Simulation summary

| formula | space group | system | theory | remark | result |
|---|---|---|---|---|---|
| Hf₃ZnN | #221 | (100) facet | DFT-r2SCAN | - | γ_surf 1.7 J/m² |
| Fe5Co4B2 | I41/amd | - | DFT-r2SCAN | the magnetic order is undecided | maximum atomic magnetic moment μ_max 3.10 μ_B; spontaneous magnetization 2.12 T; absolute spin polarisation at the Fermi level 30 %; ferromagnetic stabilization energy relative to the lowest competing magnetic order 1 meV per magnetic atom |